| Compound | System | Theory | Remark | Result |
|---|---|---|---|---|
| amorphous HfO2 surface with OH at an areal density of 6.7 nm⁻² | C atom (bonded to 3 H and F) of intact adsorbed CH3F, coverage 0.84 per nm² | r²SCAN ΔSCF on r²SCAN+rVV10 geometries | not checked against measurements; one small patch, and a learned potential made the glass | ΔE_IS(C 1s) vs. C bonded to 3 H and F in gaseous CH3F 0.53 eV |
| nitrided SiO2 on the polar faces of 4H-SiC | C atom (bonded to 1 H at 1.10 Å and 3 Si at 1.90 to 2.15 Å; 2.2 Å from the defect's centre; 0.9 Å into the amorphous SiO2 from the interface at the Si face (0001) of 4H-SiC) at an O vacancy (charge +1; spin moment 1 μB; 2.0 Å into the amorphous SiO2 from the interface at the Si face (0001) of 4H-SiC) in a stack | PBEsol ΔSCF on HSE06 geometries | atoms' shifts narrowly missed their lab check; one small model of the interface; atoms move off their sites; the carrier is trapped on other atoms nearby | initial-state term of ΔE_B(C 1s) relative to the same atom in the defect-free model 0.23 eV; contribution of final-state screening to the carbon 1s XPS shift compared with the same atom without the defect 0.11 eV |
| pristine copper (100) substrate | C atom (bonded to 3 H and C) of intact adsorbed acetic acid, coverage 0.99 per nm² | r²SCAN ΔSCF on r²SCAN+rVV10 geometries | not checked against measurements | C 1s XPS shift, initial-state part (ref. C bonded to 3 H and 1 C in AcOH gas, Φ of adsorbate-free surface added) 1.01 eV |
| clean α-Al2O3(0001) | C atom (bonded to O and Co, and to O of the surface) of intact adsorbed dicobalt hexacarbonyl tert-butylacetylene, coverage 0.73 per nm² | r²SCAN ΔSCF on r²SCAN+rVV10 geometries | not checked against measurements; a bond of the surface opens | initial-state part of the C 1s shift (relative to C bonded to O and Co in gaseous CCTBA, a mean over 6 such atoms) 1.24 eV |
| α-cristobalite SiO2(101) with 4.9 Q³ silanols/nm² | C atom (bonded to H, 2 C and Y; one of 15 alike) of intact adsorbed YCp3, coverage 0.61 per nm² | r²SCAN ΔSCF on r²SCAN+rVV10 geometries | not checked against measurements | initial-state part of the C 1s shift (relative to C bonded to H, 2 C and Y in gaseous YCp3) 0.00 eV |
| pristine MgO(100) | C atom (bonded to O and Mo, and to O of the surface) of intact adsorbed Mo(CO)6, coverage 0.71 per nm² | r²SCAN ΔSCF on r²SCAN+rVV10 geometries | not checked against measurements; a bond of the surface opens | initial-state part of the C 1s shift (relative to C bonded to O and Mo in gaseous hexacarbonylmolybdenum) -0.86 eV |
| (OH + H)/Si(100)-(2×1) (one pair per dimer, all OH on one side of the row) | C atom (in a molecule with no bond to the surface; bonded to H and 2 C; one of 5 alike) of intact adsorbed benzaldehyde, coverage 0.85 per nm² | r²SCAN ΔSCF on r²SCAN+rVV10 geometries | not checked against measurements; the surface is metastable, as it has a lower form; at best metastable, as a reacted form is lower | initial-state part of the C 1s shift (relative to C bonded to H and 2 C in gaseous benzaldehyde, a mean over 5 such atoms) 0.49 eV |
| bare TiN(100) | C atom (bonded to 2 H and 2 C; one of 2 alike) of intact adsorbed BuOH, coverage 0.86 per nm² | r²SCAN ΔSCF on r²SCAN+rVV10 geometries | not checked against measurements | initial-state part of the C 1s shift (relative to C bonded to 2 H and 2 C in gaseous BuOH, a mean over 2 such atoms, after adding the adsorbate-free surface's work function) 0.61 eV |
| clean Si0.5Ge0.5(100)-p(2×2) with buckled dimers | C atom (in C8H13Pt; bonded to 3 C) of reacted Pt(MeCp)Me3 (split into C8H13Pt (on Ge and Si) and CH3 (on Si)), coverage 0.82 per nm² | r²SCAN ΔSCF on r²SCAN+rVV10 geometries | not checked against measurements; one random arrangement of the alloy; other products may be lower | initial-state part of the C 1s shift (relative to C bonded to 3 C and Pt in gaseous Pt(MeCp)Me3) 1.12 eV |
| pristine cobalt (0001) substrate | C atom (bonded to 2 H and 2 C; one of 2 alike) of intact adsorbed BuOH, coverage 1.19 per nm² | r²SCAN ΔSCF on r²SCAN+rVV10 geometries | not checked against measurements | initial-state part of the C 1s shift (relative to C bonded to 2 H and 2 C in gaseous BuOH, a mean over 2 such atoms, after adding the adsorbate-free surface's work function) 1.46 eV |